Simulation summary

At the ωB97M-V//ωB97X-D3(BJ) level, the gas-phase dissociation PtO(OH)⁻ → Pt(OH)⁻ + O (remark: not checked against measurements) shows a dissociation energy at 0 K of 5.29 eV.
At the ωB97M-V//ωB97X-D3(BJ) level, the breakup of free B(NH2)3⁺ into the NH2⁺ fragment ion and its neutral partner B(NH2)2 (remark: not checked against measurements) shows a dissociation energy at 0 K of 7.55 eV.
At the ωB97M-V//ωB97X-D3(BJ) level, H loss from gas-phase C2F5CH2OH⁺ to give rearranged CF3CF2CH2O⁺ (parent molecule: 2,2,3,3,3-pentafluoro-1-propanol) (remark: not checked against measurements) shows a dissociation energy at 0 K of 1.41 eV.
At the ωB97M-V//ωB97X-D3(BJ) level, the dissociation of gaseous HfI3⁺ into HfI2 and I⁺ (remark: not checked against measurements; includes a large, rough spin-orbit shift; spin-contaminated) shows a dissociation energy at 0 K of 6.40 eV.
According to ωB97M-V//ωB97X-D3(BJ), removal of one neutral hydrogen atom from gaseous TiHF3⁻ to leave TiF3⁻ (remark: not checked against measurements) has a dissociation energy at 0 K of 2.94 eV.
According to ωB97M-V//ωB97X-D3(BJ), the gas-phase dissociation GaMe2(NHMe)⁺ → GaMe2 + NHMe⁺ (rearranged) (remark: not checked against measurements) has a dissociation energy at 0 K of 1.72 eV.
At the ωB97M-V//ωB97X-D3(BJ) level, the gas-phase dissociation 4-ClC6H4NH2⁺ → C6H4Cl⁺ (SMILES Clc1cc[c]cc1) + NH2 (parent molecule: 4-chloroaniline) (remark: not checked against measurements) shows a dissociation energy at 0 K of 5.29 eV.
According to ωB97M-V//ωB97X-D3(BJ), the gas-phase dissociation HfCl3(OCH2CF3)⁺ (rearranged) → HfCl3 + OCH2CF3⁺ (rearranged) (remark: not checked against measurements) has a dissociation energy at 0 K of 2.49 eV.
According to ωB97M-V//ωB97X-D3(BJ), removal of one neutral oxygen atom from gaseous MoOF4⁻ to leave MoF4⁻ (remark: not checked against measurements; unsure, as CCSD(T) disagrees) has a dissociation energy at 0 K of 6.64 eV.
According to ωB97M-V//ωB97X-D3(BJ), the gas-phase dissociation CoMe⁻ → Co⁻ + CH3 (remark: not checked against measurements; a ground state's spin is unsure) has a dissociation energy at 0 K of 2.12 eV.
At the ωB97M-V//ωB97X-D3(BJ) level, BCl3(AsH3)⁻(g, loosely bound complex) → BCl2(AsH3)(g) + Cl⁻(g) (remark: not checked against measurements) shows a dissociation energy at 0 K of 3.01 eV.
At the ωB97M-V//ωB97X-D3(BJ) level, the gas-phase dissociation AlCpCl2⁺ → AlCl2⁺ + Cp (remark: not checked against measurements) shows a dissociation energy at 0 K of 2.35 eV.